Calculated properties

## surface reaction cyclo[CCCH(O)CHCHCH](a) → CHCHCHCCCHO(a) on the Rh(211) facet
harmonic transition-state theory on RPBE//rev-vdW-DF2 results
log10 k_fwd (s⁻¹) at 200 °C: 6.2
log10 k_fwd (s⁻¹) at 300 °C: 7.5
log10 k_fwd (s⁻¹) at 400 °C: 8.5
base-10 logarithm of the reverse reaction rate constant in s⁻¹ at 300 °C: 3.8

## H2O* + Cl* -> HCl* + OH* on Ru (0001)
harmonic transition-state theory on RPBE//rev-vdW-DF2 results
remark: only an estimate, as no saddle converged
log₁₀(k1/s⁻¹), forward step, per site with θ = 1 for each adsorbed reactant, T = 200 °C: -1.8
log₁₀(k1/s⁻¹), forward step, per site with θ = 1 for each adsorbed reactant, T = 300 °C: 0.8
log₁₀(k1/s⁻¹), forward step, per site with θ = 1 for each adsorbed reactant, T = 400 °C: 2.7
log10(k_rev/s⁻¹) at 300 °C, per site at unit coverages: 12.7

## Al(CH3)I(a) → Al(CH3)(a) + I(a) on Al3Sc(111)-Al/Sc
harmonic transition-state theory on rev-vdW-DF2 results
remark: this method missed its lab check on barriers
log10 k_fwd (s⁻¹) at 200 °C: 12.1
log10 k_fwd (s⁻¹) at 300 °C: 12.2
log10 k_fwd (s⁻¹) at 400 °C: 12.2
log10(k_rev/s⁻¹) at 300 °C, per site at unit coverages: 10.7

## reaction Mo((CH3)3CN)2(N(CH3)2)2* + O* → Mo((CH3)3CN)2(CH3NCH2)(N(CH3)2)* + OH* on Mo(110)
harmonic transition-state theory on optB88-vdW//rev-vdW-DF2 results
remark: the same calculation in rev-vdW-DF2 missed its lab check on barriers
log₁₀(k1/s⁻¹), forward step, per site with θ = 1 for each adsorbed reactant, T = 200 °C: -2.1
log₁₀(k1/s⁻¹), forward step, per site with θ = 1 for each adsorbed reactant, T = 300 °C: 0.5
log₁₀(k1/s⁻¹), forward step, per site with θ = 1 for each adsorbed reactant, T = 400 °C: 2.3
log10(k_rev/s⁻¹) at 300 °C, per site at unit coverages: 1.6